tantalum niobium vanadium nitride TaNb<sub>2</sub>VN<sub>4</sub> (space group Pmm2, orthorhombic) by optB88-vdW -> D(E) averaged from about 0.2 eV below to about 0.2 eV above E<sub>F</sub> 0.099 states/eV per atom